First-principles data

TiRhCo4 [No. 216], neutral Rh antisite on the Ti site, supercell size: 24 atoms by PBEsol (remark: doubtful) -> electronic density of states near the Fermi level (within about 0.4 eV) 1.273 states/eV per atom, near-E_F spin polarization -53.21 %, total spin magnetic moment of the cell 27.07 μB, largest local spin magnetic moment μ_spin 1.656 μB
Mo5Ru8Co [Cm], W substituting for Mo (next to 8 Mo and 4 Ru), 1 in 15 by HSE12s -> electronic density of states near the Fermi level (within about 0.4 eV) 0.762 states/eV per atom
antiperovskite Ni3ZnC, Ga substituting for Zn, 1 out of 8 by PBEsol -> electronic density of states near the Fermi level (within about 0.4 eV) 0.679 states/eV per atom
Zr3Pd4Ge2Si2 [No. 12], neutral Zr vacancy (6-fold site), supercell size: 33 atoms by PBEsol -> electronic density of states near the Fermi level (within about 0.4 eV) 0.381 states/eV per atom
AuCu3 [P63/mmc], Mn substituting for Cu, 1 in 18 by r2SCAN+rVV10 (remark: doubtful) -> electronic density of states near the Fermi level (within about 0.4 eV) 0.328 states/eV per atom
Mg4Ag6InHg [No. 10] by rev-vdW-DF2 -> electronic density of states near the Fermi level (within about 0.4 eV) 0.246 states/eV per atom
Ca2BiAs [No. 123], Pb substituting for Bi, 1 out of 8 by PBEsol -> electronic density of states near the Fermi level (within about 0.4 eV) 0.412 states/eV per atom
MgTiRh4Zn2 [P4/mmm], Cd substituting for Zn (site 1 of 2), 1 in 8 by PBEsol -> electronic density of states near the Fermi level (within about 0.4 eV) 0.442 states/eV per atom
BaRh2Zn [No. 166], Ag substituting for Rh, Ag doping level: 25% by PBEsol -> electronic density of states near the Fermi level (within about 0.4 eV) 0.599 states/eV per atom
In2BiO5 [C2/c] by rev-vdW-DF2 (remark: doubtful: the average over energy may be far from the value at the Fermi level itself, and can even change the other way) -> electronic density of states near the Fermi level (within about 0.4 eV) 0.263 states/eV per atom
Ir4Cu3O12 [No. 204], Mn substituting for Cu, 1 out of 6 by PBEsol (remark: doubtful) -> electronic density of states near the Fermi level (within about 0.4 eV) 0.729 states/eV per atom, near-E_F spin polarization -2.78 %
Pt7Ag [No. 225] by HSE12s -> electronic density of states near the Fermi level (within about 0.4 eV) 0.911 states/eV per atom
SrPd2Al [No. 166] by HISS -> electronic density of states near the Fermi level (within about 0.4 eV) 0.362 states/eV per atom
TaNb3C2 [Pmn21], neutral Nb vacancy (site 1 of 3), 24-atom cell by HSE06 -> electronic density of states near the Fermi level (within about 0.4 eV) 0.340 states/eV per atom
ordered Hf4.5Ti0.5N2 [No. 2], middle dopant pair by HSE06 -> electronic density of states near the Fermi level (within about 0.4 eV) 0.397 states/eV per atom
SrFe2PAs [I4mm], neutral Sr vacancy, 25-atom cell by MS-B86bl -> electronic density of states near the Fermi level (within about 0.4 eV) 0.750 states/eV per atom